DFT results

sandwich of m-phase HfO₂(010) between molybdenum (110) slabs (oxygen content raised by 5.6 atoms per nm²), Hf atom (bonded to 6 O at 2.02 to 2.19 Å and 1 Mo at 3.65 Å; 2.0 Å from the defect's centre; 3.1 Å into the monoclinic HfO2(010) from the electrode's outer plane) at an O vacancy (1.9 Å into the monoclinic HfO2(010) from the electrode's outer plane) in a stack by PBEsol ΔSCF on r2SCAN geometries (remark: atoms' shifts narrowly missed their lab check; one small model of the interface; a final state screened by an electron from the metal, up to 1 eV under the poorly screened one; the oxide's binding energies are probably too high) → shift in Hf 4f core-electron binding energy (CEBE) on going from HfF₄ gas (vacuum-level zero) to the solid (Fermi-level zero) -8.85 eV